First-principles data

PBEsol ΔSCF on r²SCAN+rVV10 geometries run on Ru(0001), with a full layer of H in fcc hollows, Hf atom (in C16H41HfN4, which has no bond to the surface; bonded to 4 N) of reacted Hf(NEt2)4 (turned into C16H41HfN4 (with H from the slab, with no bond to the surface)), coverage 0.63 per nm² (remark: not checked against measurements; other products may be lower; a charge-transfer final state, so the main line may lie higher; less sure for a transition metal in a compound) finished: core-level Hf 4f7/2 binding-energy shift (relative to Hf bonded to 4 N in gaseous Hf(NEt2)4, after adding the adsorbate-free surface's work function) = 0.99 eV
HSE06 run on zinc-blende Ge₀.₅Si₀.₅, Au-for-Si substitution (remark: unreliable, as a larger cell changes the relaxation energy greatly) finished: reorganisation energy λ for hole capture by a centre of charge -1 = 0.12 eV
r2SCAN run on a-InZnO (In:Zn = 1:2), O atom (bonded to 2 In and 2 Zn; 3.61 Å from the defect) at an O vacancy (charge 0; the missing O was bonded to 2 In and 2 Zn; nearest metals Zn at 1.7 Å, In at 2.1 Å, In at 2.1 Å, Zn at 2.7 Å and Zn at 3.3 Å) (remark: not checked against measurements; a learned potential made the glass; it may ionize in a larger cell; with the core hole its sign may differ) finished: O 1s XPS binding energy shift (initial-state approximation) referenced to the mean of all O sites in the defect-free film = -0.08 eV, O 1s binding energy shift in the initial-state approximation, relative to the same atom without the defect = -0.08 eV
HSE06 run on monoclinic ZrO2 [P21/c], Nb on Zr's site next to a vacancy of O, charge +2, spin 1/2, on the O site with 3 Zr at a mean 2.09 Å, about C1 symmetry finished: integrated spin density summed over all Nb sites = 0.69 electrons, integrated spin density summed over all O sites = 0.22 electrons, integrated spin density summed over all Zr sites = 0.09 electrons
harmonic transition-state theory on rev-vdW-DF2 run on reaction cyclo[C(CH3)(Si)CHCHCHCH]* → (MeCp)* + Si* on Si-terminated ZrSi2(021) (axes c < a < b) (remark: this method missed its lab check on barriers) finished: log10(k_f/s⁻¹) at 200 °C = 9.9, log10(k_f/s⁻¹) at 300 °C = 10.3, log10(k_f/s⁻¹) at 400 °C = 10.6, log10 of the reverse rate constant in s⁻¹ at 300 °C, per site at unit coverages = 7.8
r2SCAN run on cubic TeZn(111) [F4̄3m], asymmetric Zn/Te-terminated (1×1) slab, 21.2 Å thick, cut across a 2.65 Å interlayer gap and relaxed (remark: may depend on the slab's thickness) finished: WF (on the side cut with Zn outermost) = 3.17 eV, WF (on the side cut with Te outermost) = 6.43 eV
r²SCAN ΔSCF on r²SCAN+rVV10 geometries run on α-cristobalite SiO₂(101) with 4.9 Q³ silanols/nm², surface O atom (bonded to H and Si, and to Mn of the adsorbate; donating an H bond to O; 0.1 Å above the adsorbate-free surface's top heavy atom) beside the adsorbed product of the step O-Mn(EtCp)* + HCOOH → O-Mn(O2CH)* + EtCpH (earlier: Mn(EtCp)2 binds at O-H and loses EtCp as EtCpH), surface coverage 0.61 nm⁻² (remark: its lab check passed, but had no case like this; the product may have lower forms) finished: O 1s binding energy (referenced to the vacuum level of the adsorbate-free surface, calibrated to one measured line) = 537.89 eV, O 1s CLS relative to the substrate component = -0.08 eV, O 1s initial-state shift vs. the substrate line = -0.07 eV, O 1s core-level shift from the substrate line (final-state part only) = -0.01 eV
r²SCAN ΔSCF on r²SCAN+rVV10 geometries run on hydroxylated anatase TiO2(001), with 4.7 terminal OH per nm², surface Ti atom (bonded to 4 O, and to O of the adsorbate; 1.5 Å below the adsorbate-free surface's top heavy atom) beside the adsorbed product of the step OH* + AcOH → OAc* + H2O, coverage 0.78 per nm² (remark: the real surface's full reconstruction is left out; the product may have lower forms; less sure for a transition metal in a compound) finished: Ti 2p3/2 CLS relative to the substrate component = -0.18 eV, Ti 2p3/2 initial-state shift vs. the substrate line = -0.38 eV, Ti 2p3/2 core-level shift from the substrate line (final-state part only) = 0.20 eV
PBEsol on r²SCAN geometries run on hexagonal MoP [P6̄m2], vacancy-mediated migration of Zn, replacing phosphorus, with a phosphorus-site vacancy as its partner (remark: not checked against measurements; activation energies built on it missed their lab check) finished: barrier to migration parallel to the (001) plane = 1.93 eV, upper bound on the 3D migration barrier = 4.75 eV, highest saddle-point energy for solute jumps, relative to the most stable solute–vacancy pair = 1.37 eV
PBEsol run on wurtzite AlN with Mg on 8.33% of the cation sites and Hf on 8.33% of the cation sites, (0001) film at -3% biaxial strain, one quasi-random Al40Mg4Hf4N48 cell, uniform polarization reversal through the layered hexagonal structure (remark: the same calculation in r2SCAN+rVV10 missed its lab check; real films switch at far lower fields) finished: E_c,int from the path's maximum slope, forward direction = 41.3 MV/cm, backward-switching intrinsic E_c, from the steepest gradient of the energy–polarization path = 40.5 MV/cm
binary-encounter-Bethe (BEB) theory on G0W0 levels//ωB97X-D3(BJ) run on gaseous Hf(SiH3)(OMe)3, name: trimethoxo(silyl)hafnium (remark: not checked against measurements) finished: maximum total electron-impact ionization cross section = 24.1 Å², E(σ_max) for electron-impact ionization = 74 eV
B3LYP-D4/C-PCM run on aqueous reaction in which a water molecule cleaves the B-O bond of B(OH)₂-OSi(OH)₃ (model cluster for borosilicate glass), associative pathway in pure water, 2 extra explicit H2O (remark: this method missed its lab check) finished: ΔG at 25 °C from the lower to the upper of the two points defining the ωB97M-V barrier = 67.7 kJ/mol